Simulation summary

With optPBE-vdW, we obtain for ScPt2Ni (space group P4/mmm) a volume of 15 Å^3/atom.